Formula  Space group  Theory  m$_{h}$* (harmonic average over directions) [m_e]
Sr$_{2}$CaSnTe$_{4}$  P2/m, #10  HLE17  0.829
Ba$_{3}$P$_{2}$Se$_{8}$  R$\bar{3}$m, #166  HLE16  1.560